Q: What does LDA on r2SCAN+rVV10 geometries give for a freestanding (100)-oriented tetragonal ZrO₂ (P42/nmc) thin film with a thickness of 8 cation layers (indexed on a 3.6 × 3.6 × 5.2 Å cell, with 3 HF taken up on each face per 37 Å² cell) (remark: not checked against measurements; it may have no barrier to the lower form; only metastable)?
A: The surface energy (mean of both faces, relative to the crystal and free HF at 0 K) is -0.99 J/m² and the energy relative to the bulk monoclinic (P21/c) phase and free HF at 0 K is -235.0 meV per cation.

Task: estimate the PBEsol on r2SCAN+rVV10 geometries result for a Pca2_1 HfO₂ (010) slab in vacuum (2 cation layers) (polar axis c, bare) (remark: not checked against measurements).
Answer: surface energy (mean of both faces) 1.79 J/m², energy relative to the bulk monoclinic (P21/c) phase 1533.0 meV per cation, energy of the crystal that it was cut from relative to the bulk monoclinic (P21/c) phase 60.0 meV per cation and magnitude of the difference between its faces' vacuum levels 0.01 eV